Calculated properties

Fm-3m NbN(100) on P3121 Te(10-10); r²SCAN+rVV10 (remark: this method failed a lab check: work of separation); work of separation 1.52 J/m²
Ba2TiSi2O8(110) (P4bm)/AlN(10-10) (P63mc); r²SCAN+rVV10; work of separation 1.93 J/m²; shortest distance across 1.83 Å; interface dipole 0.321 eV
Pm-3m YMg(100) on P63/mmc InGaO3(0001); r²SCAN+rVV10 (remark: this method failed a lab check: work of separation); work of separation 4.92 J/m²
Ba2HfS4(001) (I4/mmm)/CaTe(100) (Fm-3m); r²SCAN+rVV10; work of separation 0.455 J/m²; shortest distance across 2.93 Å; interface dipole -0.856 eV
NiAl(110) (Pm-3m)/CoAl(110) (Pm-3m); r²SCAN+rVV10; work of separation 4.54 J/m²; shortest distance across 2.45 Å; contact potential -0.0987 eV
Si(100) (Fd-3m)/K2MgH4(001) (I4/mmm); r²SCAN+rVV10; work of separation 1.24 J/m²; shortest distance across 1.65 Å
I41/a SrWO4(101) on I-42d CuInS2(101); r²SCAN+rVV10; work of separation 0.806 J/m²; shortest distance across 2.19 Å; interface dipole -2.13 eV
P4/nmm BiOF(001) on P21/c TaON(100); r²SCAN+rVV10; work of separation 1.39 J/m²; shortest distance across 2.11 Å; interface dipole -1.49 eV
MgF2(101) (P42/mnm)/Mg3Sb2(10-11) (P-3m1); r²SCAN+rVV10; work of separation 0.632 J/m²; shortest distance across 2.01 Å; interface dipole -0.494 eV
Im-3m Na(110) on P4/mcc TaTe4(100); r²SCAN+rVV10; work of separation 1.17 J/m²; shortest distance across 2.95 Å; contact potential -2.00 eV
Co(110) (Fm-3m)/AlGaN2(100) (Pmc21) [wurtzite (11-20)], coincidence cell 2; r²SCAN+rVV10 (remark: this method failed a lab check: work of separation); work of separation 2.30 J/m²
Fddd Ag2SeO4(001) on P63/mmc MoSe2(0001); r²SCAN+rVV10; work of separation 0.370 J/m²; shortest distance across 3.14 Å; interface dipole 0.562 eV